DFT results

| compound | space group | method | result |
|---|---|---|---|
| BaIrN | P4_2/mmc | r2SCAN meta-GGA | interband ε2 at 0.5 eV 12; interband ε2 at 0.75 eV 7.6; interband ε2 at 1 eV 6.6; interband ε2 at 1.25 eV 8.6; interband ε2 at 1.5 eV 8.9; interband ε2 at 2 eV 4.2 |
| LaAu11Ga | C2/m | r2SCAN meta-GGA | interband ε2 at 0.5 eV 108; interband ε2 at 0.75 eV 70; interband ε2 at 1 eV 47; interband ε2 at 1.25 eV 34; interband ε2 at 1.5 eV 22; interband ε2 at 2 eV 14 |
| MgHfNiRh | F-43m | r2SCAN meta-GGA | interband ε2 at 3 eV 12; interband ε2 at 5 eV 12 |
| ScPdGa | Pnma | r2SCAN meta-GGA | interband ε2 at 3 eV 10; interband ε2 at 5 eV 8.9 |
| NaTl-type LiGa | - | r2SCAN meta-GGA | interband ε2 at 0.5 eV 1.6; interband ε2 at 0.75 eV 6.2; interband ε2 at 1 eV 30; interband ε2 at 1.25 eV 38; interband ε2 at 1.5 eV 36; interband ε2 at 2 eV 27 |
| NbVCAs | P63mc | r2SCAN meta-GGA | interband ε2 at 0.5 eV 28; interband ε2 at 0.75 eV 50; interband ε2 at 1 eV 44; interband ε2 at 1.25 eV 32; interband ε2 at 1.5 eV 28; interband ε2 at 2 eV 22 |
| La2NiPt3As4 | P-4m2 | r2SCAN meta-GGA | interband ε2 at 3 eV 12; interband ε2 at 5 eV 8.5 |
| Y3Ir2Si4 | C2/m | r2SCAN meta-GGA | interband ε2 at 3 eV 14; interband ε2 at 5 eV 8.9 |
| La2Mg4IrAu | Amm2 | r2SCAN meta-GGA | interband ε2 at 3 eV 11; interband ε2 at 5 eV 4.9 |
| AgAuTe | C2/m | r²SCAN+rVV10 | interband ε2 at 0.5 eV 5.1; interband ε2 at 0.75 eV 3.9; interband ε2 at 1 eV 2.4; interband ε2 at 1.25 eV 2.0; interband ε2 at 1.5 eV 4.9; interband ε2 at 2 eV 11 |
| La2Rh2In3 | C2/m | r2SCAN meta-GGA | interband ε2 at 0.5 eV 62; interband ε2 at 0.75 eV 44; interband ε2 at 1 eV 25; interband ε2 at 1.25 eV 21; interband ε2 at 1.5 eV 19; interband ε2 at 2 eV 19 |
| Zn2GaAl8 | C2/m | r2SCAN meta-GGA | interband ε2 at 3 eV 7.5; interband ε2 at 5 eV 1.3 |
| SrLaZn4 | Imm2 | r2SCAN meta-GGA | interband ε2 at 3 eV 6.5; interband ε2 at 5 eV 5.8 |
| LaPd5Sb2 | Immm | r2SCAN meta-GGA | interband ε2 at 3 eV 9.2; interband ε2 at 5 eV 6.3 |
| Ti5In2Sb | I4/mmm | r2SCAN meta-GGA | interband ε2 at 3 eV 12; interband ε2 at 5 eV 13 |
| Mg4PtAu2 | R-3m | r2SCAN meta-GGA | interband ε2 at 3 eV 7.8; interband ε2 at 5 eV 3.1 |